First-principles data

Q: What does OFR2 give for CdSc3Ag2 (space group P4/mmm)?
A: The heat of formation is -0.29 eV atom⁻¹.

Q: What does MACE-MPA-0 (machine-learned potential) give for Sc2Pt3Al (space group R-3m)?
A: The mean atomic volume is 17.2 Å³ per atom.

Q: What does r2SCAN give for BaPdGe3 (space group I4mm) (at p = 1 GPa)?
A: The calculated bandgap is 0.00 eV.

Q: What does HSE06 give for InSiO3 (space group P-31m)?
A: The directional harmonic mean hole mass ⟨1/mh*⟩⁻¹ is 0.970 mₑ, the polycrystalline shear modulus in the Voigt-Reuss-Hill approximation is 60.86 GPa, the E_Hill is 158.6 GPa, the second-order elastic constant C11 is 260.0 GPa, the second-order elastic constant C12 is 103.4 GPa and the second-order elastic constant C13 is 78.34 GPa.

Q: What does PBEsol give for MgBeSn2P2As2 (space group P1)?
A: The directional harmonic mean hole mass ⟨1/mh*⟩⁻¹ is 0.209 mₑ, the polycrystalline shear modulus in the Voigt-Reuss-Hill approximation is 32.25 GPa, the E_Hill is 82.70 GPa, the max. Γ phonon freq. (computed cell) is 542.6 cm⁻¹, the BeSnPAs–MgSnPAs mixing energy (Cc endmembers as reference) is 23.51 meV per atom and the Poisson's ratio νH in the Hill approximation is 0.282.

Task: estimate the r2SCAN result for KGdTe2 (space group R-3m).
Answer: lowest ω_opt(Γ) (< 0 if imaginary) 87.70 cm⁻¹

Task: estimate the WC result for HfRhP (space group P-62m).
Answer: N(E) within ~0.2 eV of EF 0.410 states/eV per atom

Task: estimate the PBEsol result for Ir3Ni3Ge2Si (space group P-62m).
Answer: lowest ω_opt(Γ) (< 0 if imaginary) 53.85 cm⁻¹